HSE06 hybrid DFT gives the Au-O pair (Au_Si–Oᵢ) in diamond cubic Si in #227 (charge 0, spin 1/2, about Cs symmetry, nucleus: Si with 4 Si at 2.36 Å, 3.83 Å from the atom with the most spin, mean of 2 alike) (remark: the isotropic part lacks core polarization) an isotropic part of the ²⁹Si hyperfine tensor of -23.1 MHz and a b(²⁹Si) (A∥ = a + 2b) of -4.49 MHz.
r2SCAN on HSE06 geometries gives Co on Si's site in 4H-SiC in P63mc (4H polytype, charge 0, spin 1/2, on the hexagonal site of Si, about Cs symmetry, nucleus: Si with 4 C at 1.88 to 1.90 Å, 3.06 Å from the atom with the most spin, mean of 4 alike) (remark: may be spin-contaminated; the isotropic part lacks core polarization) an isotropic part of the ²⁹Si hyperfine tensor of -6.80 MHz and a b(²⁹Si) (A∥ = a + 2b) of -0.51 MHz.